{"formula": "Ge dangling bond backed by two Ge atoms and one Si atom near the interface of SiO2 on Si0.25Ge0.75(001) at its own lattice constant", "case": "0.5 Å into the Si0.25Ge0.75 from interface 2, total charge 0, reaction: Ge-H + HF → Ge-F + H2", "xc": "r2SCAN meta-GGA", "remark": "one path at one site in one model; the products have a lower arrangement; only H's modes are counted; not checked against measurements", "ZPE correction to Ea,fwd with ordinary hydrogen (protium) [eV]": -0.126, "change in forward barrier height due to zero-point energy, deuterated [eV]": -0.089, "zero-point shift of the backward barrier, protium [eV]": -0.050, "ΔZPE of the reverse barrier with deuterium [eV]": -0.035, "reaction ZPE change, products minus reactants, with ¹H [eV]": -0.076, "reaction ZPE change, products minus reactants, with D [eV]": -0.054}
{"formula": "elementary step SiH3N(CH3)2* → SiH2N(CH3)2* + H* on tetragonal WSi2(112) (Si termination) with CH3 pre-adsorbed at 4.8 per nm²", "case": "slab cell with a surface area of 1.24 nm²", "xc": "rev-vdW-DF2", "remark": "the surface itself rearranges", "breaking Si-H bond distance at the TS [Å]": 1.73, "TS imaginary mode frequency with a frozen slab (absolute value) [cm⁻¹]": 150, "net QTAIM charge on the adsorbate in the transition state [e]": -0.27, "change in forward activation energy on including zero-point energy [eV]": -0.04}
{"formula": "otherwise chlorine-terminated Si(001)-2×1 surface", "case": "reaction I* + H* → HI(g) (recombinative desorption) at the two atoms of one dimer (Ge-I and Ge-H), A_cell = 2.36 nm²", "xc": "transition-state theory on RPBE//r2SCAN+rVV10", "remark": "r2SCAN+rVV10 missed its lab check on barriers; the products lie above the transition state", "base-10 logarithm of the rate constant in s⁻¹ for crossing the activation barrier at 400 °C": 2.8, "base-10 logarithm of the rate constant in s⁻¹ for crossing the activation barrier at 600 °C": 5.2, "base-10 logarithm of the rate constant in s⁻¹ for crossing the activation barrier at 800 °C": 6.8, "base-10 logarithm of the rate constant in s⁻¹ for crossing the activation barrier at 1000 °C": 7.8}
{"formula": "reaction Ru(C2H5)Cp(CO)2* → Ru(CH3CH)Cp(CO)2* + H* on Ru(10-15) precovered with 1.8 (Cp) per nm²", "case": "slab cell with a surface area of 1.69 nm²", "xc": "optB88-vdW//rev-vdW-DF2", "remark": "the same calculation in rev-vdW-DF2 missed its lab check on clean surfaces' barriers; the barrier may be far too high, as the path may not begin at the reactant's lowest pose", "activation energy from the adsorbed reactant [eV]": 0.55, "Ea,app (from the gas-phase reactant) [eV]": -2.64}